r2SCAN-D4//ωB97X-D3(BJ) predicts that e + PHBr → Br + PH+ + 2e (dissociative ionization, gas phase) (remark: not checked against measurements) has a thermodynamic threshold (T = 0 K) of 13.22 eV. LAK on r2SCAN geometries predicts that a Zn atom (bonded to 5 O at 1.96 to 2.47 Å) in amorphous phase of In-Ga-Zn-O with 4:2:3 cation stoichiometry (pristine, quenched model 6) (remark: such values missed their lab check; a learned potential made the glass) has a ⁶⁷Zn quadrupole coupling C_Q (eQV_zz/h) of 13.0 MHz.